DFT results

ωB97M-V//ωB97X-D3(BJ) gives the gas-phase ion-pair formation e⁻ + AlMe2(StBu) → AlMe(StBu)⁺ + CH3⁻ + e⁻ (remark: not checked against measurements) a thermochemical threshold E_th(0 K) of 9.39 eV.
B2GP-PLYP-D3(BJ)//ωB97X-D3(BJ) gives the gas-phase dissociative electron attachment e⁻ + Ga(MeCp)Me → GaMe + MeCp⁻ (remark: not checked against measurements) a thermochemical threshold E_th(0 K) of -0.38 eV.
ωB97M-V//ωB97X-D3(BJ) gives the gas-phase dissociative electron attachment e⁻ + Ga(NEt2)3 → Ga(NEt2)2⁻ + NEt2 (remark: not checked against measurements) a thermochemical threshold E_th(0 K) of 1.53 eV.
B2GP-PLYP-D3(BJ)//ωB97X-D3(BJ) gives the gas-phase ion-pair formation e⁻ + Ta(NEtMe) → Ta⁻ + NEtMe⁺ (rearranged) + e⁻ (remark: not checked against measurements; spin-contaminated; an atom's spin-orbit lowering may be too small) a thermochemical threshold E_th(0 K) of 8.96 eV.
B2GP-PLYP-D3(BJ)//ωB97X-D3(BJ) gives the gas-phase dissociative electron attachment e⁻ + RuFCl → RuCl⁻ + F (remark: not checked against measurements) a thermochemical threshold E_th(0 K) of 3.43 eV.
B2GP-PLYP-D3(BJ)//ωB97X-D3(BJ) predicts that the process e⁻ + TiCl4(CO) → TiCl4⁻ + CO (DEA, gas phase) (remark: not checked against measurements) has a thermochemical threshold E_th(0 K) of -2.62 eV.
ωB97M-V//ωB97X-D3(BJ) gives the gas-phase dissociative electron attachment e⁻ + Zr(NH2)2(NMe2) → Zr(NH2)(NMe2)⁻ + NH2 (remark: not checked against measurements) a thermochemical threshold E_th(0 K) of 4.03 eV.
PBE0-D3(BJ)//ωB97X-D3(BJ) predicts that the gas-phase dissociative ionization e⁻ + GeH2Me → GeH2 + CH3⁺ + 2 e⁻ (remark: not checked against measurements) has a thermochemical threshold E_th(0 K) of 12.22 eV.